1. Si: silicon with 1 In and 2 Si added, in charge state +2, structure 4b2a61: DFT-r2SCAN energy difference ΔE with respect to the starting configuration 0.00 eV
2. HfO2: monoclinic HfO2 with 2 F and 1 Ti added, and 1 Hf and 1 O removed, structure a8cadb: PBEsol energy difference ΔE with respect to the starting configuration -0.52 eV